Computed values

- alpha-cristobalite SiO2 (101) surface carrying 4.9 × 10¹⁴ single silanols/cm², band of the C-C stretch of CH2 bonded to C and Si (mixed with the C-C stretch of CH3 bonded to C; rock of CH3 bonded to C; one mode per cell) at the reacting site after the step O-H* + Si(nPr)Cl3 → O-Si(nPr)Cl2* + HCl, slab model with a cell area of 1.6 nm²: PBEsol (remark: such values missed their lab check in r2SCAN+rVV10; the product may have lower forms) vibrational frequency in the harmonic approximation 890 cm^-1